Computed values

| formula | case | functional | mean bond distance of the stretching bonds [Å] | Cartesian harmonic force constant k coupling the two atoms along their bond [eV/Å²] |
|---|---|---|---|---|
| (101) surface of α-cristobalite SiO2 with 4.9 Q³ silanols/nm² | band of the O-H stretch of OH bonded to Si (one mode per cell) at the reacting site before the step O-SiMe3* + SiCl4 → O-SiCl3* + SiMe3Cl (earlier: SiMe3(NMe2) binds at O-H and loses NMe2 as HNMe2), 1.6 nm² cell | r2SCAN+rVV10 | 0.963 | 48.9 |